compound; symmetry; theory; cell volume per atom [Å³ per atom]
BaYSi4; P6/mmm; DFT-r2SCAN; 22